Calculated properties

Ia-3 In₂O₃ with 9.5×10²⁰ Sb atoms/cm³ occupying 3.12% of the In positions (periodic array of neutral dopants, site beside 6 O, at the undoped r2SCAN lattice, site symmetry -3, no spin-orbit coupling) was studied in TASK on r2SCAN geometries (remark: the same calculation in HSE06 missed its lab check; another form is close in energy, and other methods may prefer it; the Fermi level is uncertain), where its Fermi energy referenced to the VBM equals 4.018 eV and its shift of the absorption edge to higher energy equals 1.376 eV.

The reaction N2H4(g) → NH2* + NH2* (dissociative adsorption; NH2 goes to the Al atom and NH2 to the N atom) at two top atoms that face each other across a trough (bare Al and bare N) on pristine AlN(10-10) (1.23 nm² cell) was studied in transition-state theory on r2SCAN+rVV10 (remark: this method missed its lab check on barriers), where its log10(r/s⁻¹) per free site from the gas at 1 Torr and 1100 °C equals 3.5, its log10(r/s⁻¹) per free site from the gas at 1 Torr and 1350 °C equals 3.6, its log10(r/s⁻¹) per free site from the gas at 1 Torr and 1600 °C equals 3.6, its log10 of the rate constant (s⁻¹) for reaction from the adsorbed state at 1100 °C equals 6.0, its log10 of the rate constant (s⁻¹) for reaction from the adsorbed state at 1350 °C equals 7.4 and its log10 of the rate constant (s⁻¹) for reaction from the adsorbed state at 1600 °C equals 8.5.

Within LAK on r2SCAN geometries, α-Ga₂O₃:Ta (R-3c) with Ta_Ga on 3.12% of Ga sites, 1.3×10²¹ cm⁻³ (periodic array of neutral dopants, at the undoped r2SCAN lattice, site symmetry 1, no spin-orbit coupling) (remark: not checked against measurements; another form is close in energy, and other methods may prefer it) is found to have a mean energy of the third-lowest majority-spin Ta d level in the conduction band above the valence band edge of 5.26 eV, a bottom of the third-lowest majority-spin Ta d level in the conduction band (above the valence band edge) of 5.19 eV, a top of the third-lowest majority-spin Ta d level in the conduction band (above the valence band edge) of 5.32 eV, a filling of the third-lowest majority-spin Ta d level in the conduction band of 0.0 % and a share on Ta of the third-lowest majority-spin Ta d level in the conduction band of 75 %.

Within r2SCAN, an O atom (of a hydroxyl; neighbours Ga at 2.19 Å (which has 6 O), In at 2.25 Å (5 O), In at 2.31 Å (6 O); H at 0.971 Å; 0.97 Å from the defect) at interstitial H (charge +1; as a hydroxyl; nearest metals Ga at 2.5 Å, In at 2.6 Å, Ga at 2.6 Å, In at 2.6 Å and Ga at 2.7 Å) in a-In-Ga-O (cation ratio In:Ga = 1:5) (remark: not checked against measurements; a learned potential made the glass; without the cell's charged background, about 0.2 eV higher per unit of positive charge; with the core hole its sign may differ) is found to have a ΔE_B(O 1s, initial state) with respect to the pristine-film O average of 1.03 eV and a change in the atom's initial-state O 1s binding energy on introducing the defect of 1.68 eV.